Calculated properties

the reaction Al(CH3)3* → Al(CH3)2* + CH3* on Al-terminated θ-CuAl2(001) precovered with 3.8 (Cp) per nm², 1.83 nm² cell by rev-vdW-DF2 (remark: the barrier may be far too high, as the path may not begin at the reactant's lowest pose; the surface itself rearranges; the layer rearranges into a higher form than its reference, and a lower one may exist; the search may have missed a lower arrangement of the layer) -> d(Al–C) at the transition state for the bond being cleaved 2.30 Å, imaginary frequency of the transition state (magnitude, rigid slab) 420 1/cm, q_ads(TS), net Bader charge 0.04 e, ZPE correction to Ea,fwd 0.01 eV
splitting of the adsorbed amidinate complex Al(CH₃CH(CH₂)CH₃)(Me-amd) into Al(Me-amd) and CH₃CH(CH₂)CH₃ adsorbates on RuAl(110) terminated by aluminum and ruthenium, Me-amd: N,N'-dimethylacetamidinate by rev-vdW-DF2 -> d(Al–C) at the transition state for the bond being cleaved 2.38 Å, imaginary frequency of the transition state (magnitude, rigid slab) 108 1/cm, q_ads(TS), net Bader charge 0.79 e, ZPE correction to Ea,fwd 0.02 eV